Task: estimate the harmonic transition-state theory on optB88-vdW//rev-vdW-DF2 result for loss of one H atom from adsorbed AlHCl₂ to the surface, forming AlCl₂* and H*, on Al-terminated CuAl₂(001) (θ phase) (remark: the same calculation in rev-vdW-DF2 missed its lab check on barriers).
Answer: log10 of the rate constant of the forward reaction in s⁻¹ at 200 °C 9.4, log10 of the rate constant of the forward reaction in s⁻¹ at 300 °C 10.1, log10 of the rate constant of the forward reaction in s⁻¹ at 400 °C 10.5, log₁₀(k_−1/s⁻¹), reverse step, per site with θ = 1 for each reacting adsorbate, T = 300 °C 10.2 and log10 of the probability of reaction per surface impingement from the gas at 300 °C 0.0